Simulation summary

CoFe4O8Zn [F-43m], element: Fe by PET-OMat, harmonic, on a structure that the potential relaxed and DFT didn't => 1D u_rms (Fe, 298 K, ML potential) 0.069 Å